First-principles data

atomic H on the ferromagnetic Ni(111) surface (the most weakly bound atom of an adsorbed layer of 10.5 H atoms/nm² (5 per cell), with the others left on the surface, most stable site) was studied in rev-vdW-DF2, where its largest displacement of a host atom (in the cell, from all its H atoms together) equals 0.10 Å and its strain energy of the host lattice (in the cell, from all its H atoms together) equals 0.06 eV.
Within rev-vdW-DF2, subsurface interstitial F under the Al-terminated NiAl(100) surface (1.5 F atoms/nm², most stable site up to 2.15 Å deep) is found to have a largest displacement of a host atom of 1.18 Å and a strain energy of the host lattice of 1.36 eV.
atomic O on the N-terminated ε-TaN(10-11) surface (4 O adatoms per cell (4.8 nm⁻²), the most weakly bound one in its preferred site while the rest remain adsorbed) was studied in rev-vdW-DF2, where its largest displacement of a host atom (in the cell, from all its O atoms together) equals 0.20 Å and its strain energy of the host lattice (in the cell, from all its O atoms together) equals 0.90 eV.
Within rev-vdW-DF2, the transition state for C penetration into the Sc-terminated ScSi(010) surface (axes c < a < b, 1.7 C atoms/nm², between its most stable site on the surface and that up to 2.15 Å deep) (remark: run without spin, though it may be magnetic) is found to have a largest displacement of a host atom of 0.77 Å and a strain energy of the host lattice of 1.08 eV.
interstitial F beneath the Si-terminated C49-TiSi2(021) surface (axes a < c < b, 1.2 F atoms/nm², most stable site 2.37 to 4.73 Å deep) was studied in rev-vdW-DF2 (remark: the real surface would probably be partly covered by its own adatoms; metastable, as a structure with a displaced host atom lies lower), where its largest displacement of a host atom equals 0.75 Å and its strain energy of the host lattice equals 1.97 eV.
the TS for S penetration into the Si/Ti-terminated TiSi(210) surface (axes b < c < a, 1.0 S atoms/nm², between its most stable site up to 2.15 Å deep and that 2.15 to 4.3 Å deep) was studied in rev-vdW-DF2 (remark: the saddle leads to a state with a displaced host atom), where its largest displacement of a host atom equals 1.11 Å and its strain energy of the host lattice equals 3.35 eV.